The (010) surface of MgZnO₂ (space group Cm) (8.1 Å film) was studied in PET-OMat-S+D3(BJ) (machine-learned potential), where its surface formation energy equals 1.46 J m⁻².
Within PW91, the (010) surface of indium monotelluride (space group C2/m) (8.8 Å film) (remark: doubtful: it includes the strain energy of another functional's geometry) is found to have a surface formation energy of 0.06 J m⁻².
Within PET-OMAD-S (machine-learned potential), the (001) surface of tetragonal LaC2 (space group I4/mmm) (9.8 Å film) is found to have a surface formation energy of 0.77 J m⁻².
Within RPBE, the (100) surface of KAg₂SbTe₄ (space group I4̄2m) (14.6 Å film) (remark: doubtful: it includes the strain energy of another functional's geometry) is found to have a surface formation energy of 0.02 J m⁻².
The (001) surface of rock-salt titanium nitride (space group Fm3̄m) (6.4 Å film) was studied in PBE, where its surface formation energy equals 1.22 J m⁻².
The (110) surface of ZrTi2N3 (space group I4/mmm) (6.6 Å film) was studied in LDA (remark: doubtful: it includes the strain energy of another functional's geometry), where its surface formation energy equals 1.70 J m⁻².
Within PBE, the (100) surface of PbSnSe₂ (space group P4/nmm) (6.5 Å film) is found to have a surface formation energy of 0.35 J m⁻².
Within PBEsol, the (0001) surface of TaGeSi (space group P3₂12) (11.1 Å film) is found to have a surface formation energy of 2.30 J m⁻².
Within PBEsol, the (100) surface of Ga₂AlSb₃ (space group Imm2) (4.3 Å film) is found to have a surface formation energy of 0.50 J m⁻².
Within SevenNet-l3i5 (machine-learned potential), the (001) surface of orthorhombic iron tetraboride (7.5 Å film) is found to have a surface formation energy of 3.07 J m⁻².
The (100) surface of TiSe (space group Pnma) (12.8 Å film) was studied in PBEsol, where its surface formation energy equals 1.75 J m⁻².
Within PBE, the (112̄0) surface of NiAgAl₂ (space group R3m) (8.6 Å film) is found to have a surface formation energy of 1.07 J m⁻².